Calculated properties

compound; space group; case; method; remark; result
Nb2Pt; I4/mcm; (101) surface, 8.0 Å film; DFT (PBEsol); -; surface energy γ 2.60 J/m^2
orthorhombic HfTa₅Mo₆; Immm; (001) surface, t_film = 13.6 Å; DFT (PBEsol); -; calculated band gap 0.00 eV
tetragonal MgCu₂SnSe₄; P4̄2m; I_Se defect, sublattice concentration 1/16; r2SCAN+D3(BJ); doubtful: the average over energy may be far from the value at the Fermi level itself, and can even change the other way; average DOS within approximately ±0.4 eV of the Fermi level 0.117 states/eV per atom
rhombohedral FrCrSe₂; R3m; P_Se defect (site 1 of 2), sublattice concentration 1/14; optPBE-vdW; -; "total spin magnetic moment of the cell 20 μ_B; largest atomic spin magnetic moment 3.057 μ_B"
monoclinic NiAuSn₆; C2/m; (100) surface, t_film = 9.4 Å; r2SCAN meta-GGA; -; work function Φ 4.27 eV
monoclinic Cd₂Mn₃O₈; C2/m; (110) surface, t_film = 15.1 Å; HISS; not the ground state; largest atomic spin magnetic moment 2.814 μ_B
orthorhombic VFe₂Pb₃; Cmmm; -; DFT (PBEsol); -; heat of formation 0.34 eV atom⁻¹
monoclinic Ag₂AlTe₃; Cc; neutral Va_Te defect (site 3 of 3), supercell size: 36 atoms; HISS; -; average DOS within approximately ±0.4 eV of the Fermi level 0.351 states/eV per atom
orthorhombic ordered YCu₂Ga₀.₅Al₁.₅; C222; Ge_Al defect (4-fold site), sublattice concentration 1/9; DFT (PBEsol); -; substitution energy -0.11 eV
orthorhombic Li₂TlCl₃; Immm; (010) surface, t_film = 7.7 Å; DFT (PBEsol); -; surface energy γ 0.16 J/m^2
monoclinic ordered PtSe₁.₅Te₀.₅; P2/m; ultrathin sheet, layer count 2; r2SCAN+rVV10; -; cleaving energy 0.46 J/m^2
monoclinic Sr₂Mg₂Zn₃CuSi₄; Cm; -; DFT (PBEsol); -; volume per atom 19.0 A^3/atom
monoclinic RuSnSe; P2₁/c; (001) surface, t_film = 8.8 Å; DFT (PBEsol); -; surface energy γ 0.91 J/m^2
orthorhombic RbO₄Br; Pnma; -; SCAN; -; average electron effective mass 0.79 m₀
orthorhombic BaPdZn₂; Cmcm; (001) surface, t_film = 7.6 Å; HSE06 hybrid DFT; doubtful: it includes the strain energy of another functional's geometry; surface energy γ 0.66 J/m^2
tetragonal La₄PS₃; I4/mmm; -; DFT (PBEsol); -; bulk modulus 87 GPa